First-principles data

Q: What does r2SCAN on PBEsol geometries give for randomly distributed F_Mo substitutional defects in Mo (molybdenum) (Im-3m, #229) (3.0 per 100 lattice sites) (remark: many defects may have changed form on relaxing)?
A: The approx. Mo share of PDOS(E_F) is 99 % and the approx. F share of PDOS(E_F) is 1 %.

Q: What does r2SCAN on PBEsol geometries give for Ta36Si24C40 in the amorphous state (melt-quenched) (remark: some light atoms bonded to each other; a learned potential made the glass)?
A: The estimated proportion of the projected density of states (PDOS) at E_F due to Ta is 79 %, the estimated proportion of the projected density of states (PDOS) at E_F due to Si is 8 % and the estimated proportion of the projected density of states (PDOS) at E_F due to C is 13 %.

Q: What does r2SCAN on PBEsol geometries give for randomly distributed Zn_Al substitutional defects in Al (aluminum) (Fm-3m, #225) (12.0 per 100 lattice sites)?
A: The approx. Al share of PDOS(E_F) is 79 % and the approx. Zn share of PDOS(E_F) is 21 %.

Task: estimate the r2SCAN on PBEsol geometries result for Ti60N15O25 in the amorphous state (melt-quenched) (remark: a learned potential made the glass).
Answer: estimated proportion of the projected density of states (PDOS) at E_F due to Ti 95 %, estimated proportion of the projected density of states (PDOS) at E_F due to N 2 % and estimated proportion of the projected density of states (PDOS) at E_F due to O 3 %